Relaxed structures from a DFT study of these cases:
- the reaction Ga* + NMe3(g) → Ga(NMe3)* at a top Ga atom (originally bonded to 5 F) on GaF3(01-12) at its fivefold site
- the reaction Ga(NMe3)* + 3 F* → Ga vacancy + GaF3(NMe3)(g) at a top Ga atom (originally bonded to 5 F) on GaF3(01-12) at its fivefold site
- the reaction Ga* + 3 F* → Ga vacancy + GaF3(g) at a top Ga atom (originally bonded to 5 F) on GaF3(01-12) at its fivefold site
- the reaction Ga* + 3 F* + NMe3(g) → Ga vacancy + GaF3(NMe3)(g) at a top Ga atom (originally bonded to 5 F) on GaF3(01-12) at its fivefold site
- the vacancy left by removing a top Ga atom (originally bonded to 5 F) and 3 F on GaF3(01-12) at its fivefold site
- the etch reaction GaF3(s) + NMe3(g) → GaF3(NMe3)(g) of bulk GaF3 (R-3c)
- a top Ga atom (originally bonded to 5 F) carrying 1 NMe3 on GaF3(01-12) at its fivefold site

They can include metastable forms and reference structures, such as a clean host or a free molecule. Learned potentials proposed many of the starting structures, and made any amorphous part.

A slab (C3F144Ga48H9N), relaxed in r2SCAN+rVV10 with the first 56 atoms held:
205
Lattice="14.2072 0 0 0.9766 14.1736 0 0 0 30" pbc="T T F"
F 6.819 0.623 6
F 13.922 0.623 6
F 3.511 4.167 6.001
F 10.614 4.166 6
F 7.306 7.71 6
F 14.411 7.71 6
F 3.999 11.253 6
F 11.103 11.253 6
F 2.131 0.551 7.268
F 9.235 0.551 7.268
F 4.355 1.89 7.332
F 11.459 1.89 7.331
F 5.927 4.095 7.269
F 13.031 4.095 7.268
F 1.047 5.433 7.332
F 8.151 5.433 7.331
F 2.62 7.638 7.269
F 9.723 7.638 7.268
F 4.843 8.977 7.332
F 11.947 8.977 7.331
F 6.415 11.182 7.269
F 13.519 11.181 7.269
F 1.536 12.52 7.332
F 8.639 12.52 7.331
Ga 0.254 0.226 7.605
Ga 7.357 0.226 7.605
Ga 4.05 3.77 7.606
Ga 11.153 3.77 7.605
Ga 0.742 7.313 7.606
Ga 7.846 7.313 7.605
Ga 4.538 10.857 7.606
Ga 11.642 10.857 7.605
Ga 3.792 0.278 8.02
Ga 10.896 0.278 8.02
Ga 0.484 3.821 8.02
Ga 7.588 3.821 8.02
Ga 4.28 7.365 8.02
Ga 11.384 7.365 8.02
Ga 0.973 10.908 8.02
Ga 8.076 10.908 8.02
F 7.137 2.047 8.249
F 14.241 2.047 8.249
F 2.252 3.317 8.225
F 9.355 3.317 8.225
F 3.829 5.591 8.25
F 10.933 5.591 8.249
F 6.048 6.86 8.226
F 13.151 6.86 8.225
F 7.626 9.134 8.249
F 14.729 9.134 8.25
F 2.74 10.403 8.226
F 9.844 10.403 8.225
F 4.318 12.678 8.249
F 11.421 12.678 8.249
F 6.536 13.947 8.225
F 13.639 13.947 8.225
F 4.574 3.442 9.464
F 11.676 3.443 9.46
F 1.214 7.039 9.541
F 8.377 6.986 9.456
F 5.065 10.532 9.46
F 12.162 10.535 9.464
F 1.756 14.07 9.457
F 8.854 14.077 9.465
F 3.419 0.88 9.71
F 10.515 0.881 9.707
F 7.214 4.424 9.708
F 14.321 4.419 9.71
F 3.913 7.97 9.706
F 11.037 7.98 9.709
F 7.696 11.515 9.706
F 14.797 11.497 9.71
F 12.869 0.886 10.846
F 6.264 7.975 10.843
F 2.946 11.514 10.837
F 10.044 11.522 10.847
F 5.768 0.885 10.861
F 1.02 2.236 10.861
F 8.116 2.242 10.871
F 2.468 4.417 10.859
F 9.566 4.427 10.851
F 4.841 5.775 10.868
F 11.916 5.787 10.861
F 8.604 9.335 10.861
F 5.296 12.873 10.869
F 12.394 12.877 10.868
F 13.387 7.991 10.991
F 1.499 9.314 10.962
Ga 0.467 0.465 11.203
Ga 7.572 0.468 11.217
Ga 4.271 4.01 11.216
Ga 11.374 4.012 11.21
Ga 8.065 7.555 11.202
Ga 4.745 11.095 11.208
Ga 11.848 11.099 11.213
Ga 0.978 7.543 11.39
Ga 4.025 0.471 11.478
Ga 11.127 0.475 11.474
Ga 0.722 4.005 11.473
Ga 7.825 4.017 11.473
Ga 4.526 7.555 11.464
Ga 11.622 7.564 11.473
Ga 1.199 11.1 11.469
Ga 8.305 11.105 11.473
F 2.215 0.052 11.824
F 9.318 0.057 11.829
F 3.74 2.299 11.842
F 10.835 2.302 11.834
F 6.018 3.591 11.827
F 13.117 3.575 11.814
F 7.533 5.846 11.836
F 2.761 7.077 11.829
F 9.807 7.139 11.806
F 4.228 9.384 11.833
F 11.305 9.396 11.836
F 6.497 10.688 11.823
F 13.591 10.699 11.835
F 0.907 12.935 11.821
F 8.016 12.933 11.841
F 0.42 5.801 11.883
F 0.092 1.105 12.967
F 7.205 1.103 12.99
F 3.898 4.642 12.993
F 10.994 4.639 12.976
F 7.696 8.196 12.965
F 4.381 11.745 12.974
F 11.454 11.753 12.971
F 4.569 0.127 13.235
F 11.66 0.133 13.232
F 1.278 3.644 13.23
F 8.367 3.666 13.226
F 5.064 7.216 13.225
F 12.111 7.192 13.22
F 0.801 8.024 13.211
F 1.777 10.809 13.206
F 8.838 10.763 13.232
F 2.483 1.022 14.436
F 6.278 4.541 14.44
F 13.371 4.556 14.398
F 8.704 5.971 14.448
F 10.075 8.145 14.408
F 5.357 9.535 14.422
F 13.839 11.733 14.394
F 2.063 13.072 14.437
F 9.579 1.017 14.468
F 4.846 2.434 14.486
F 11.963 2.435 14.479
F 12.423 9.548 14.464
F 6.754 11.66 14.456
F 9.126 13.068 14.493
Ga 0.677 0.679 14.645
F 1.579 5.922 14.648
Ga 8.296 7.769 14.638
Ga 12.05 11.343 14.648
Ga 7.774 0.694 14.679
Ga 4.468 4.233 14.679
Ga 11.573 4.237 14.664
F 3.027 8.114 14.669
Ga 4.95 11.323 14.658
Ga 11.852 7.765 15.05
Ga 1.431 11.335 15.027
Ga 4.273 0.668 15.091
Ga 11.387 0.673 15.093
Ga 0.95 4.181 15.066
Ga 8.084 4.219 15.077
Ga 4.843 7.769 15.069
Ga 8.553 11.294 15.092
Ga 1.238 7.726 15.16
F 13.243 0.22 15.348
F 6.675 7.259 15.308
F 13.631 7.255 15.276
F 0.844 9.569 15.287
F 6.128 0.247 15.38
F 0.519 2.331 15.412
F 7.621 2.37 15.435
F 2.83 3.788 15.416
F 9.931 3.764 15.361
F 4.377 5.91 15.448
F 11.387 5.899 15.433
F 8.104 9.434 15.417
F 3.304 10.87 15.359
F 10.41 10.883 15.365
F 4.792 12.992 15.433
F 11.889 13.002 15.442
F 3.908 1.219 16.704
F 11.057 1.23 16.709
F 0.43 4.556 16.703
F 7.731 4.798 16.681
F 11.49 8.319 16.671
F 4.777 8.371 16.72
F 8.191 11.827 16.71
F 1.11 11.901 16.653
N 1.459 7.671 17.229
H 2.886 9.246 17.248
H 2.101 5.65 17.328
H 3.413 6.877 17.397
H 13.98 6.442 17.616
H 13.635 8.191 17.596
H 1.211 9.752 17.606
C 2.406 6.62 17.702
C 1.96 8.981 17.747
C 14.348 7.426 17.889
H 2.368 6.602 18.794
H 2.158 8.862 18.814
H 14.506 7.473 18.969
